## AuAl [Pnma]
r2SCAN results
cell volume per atom: 17.3 Å^3/atom